WSiC2 in R3m, No. 160 by DFT (PBEsol) => mean atomic volume 11.5 Å^3/atom